Computed values

Task: estimate the SCAN0 result for ordered IrAsTe$_{0.75}$Se$_{0.25}$ (space group R3) (remark: doubtful: it includes the strain energy of another functional's geometry).
Answer: formation energy referenced to the P213 phases of IrAsTe and IrAsSe 21.42 meV per atom